{"compound": "GaN", "system": "Mn–Be complex (MnGa–BeGa), charge +1, spin 1, about Cs symmetry, nucleus: Ga with 4 N at 1.92 to 2.04 Å, 3.19 Å from the atom with the most spin, mean of 2 alike", "method": "DD-PBE0 on HSE06 geometries", "quadrupole coupling eQVzz/h of ⁶⁹Ga [MHz]": 27.7, "net spin on the atom (in its Voronoi cell) [electrons]": 0.009}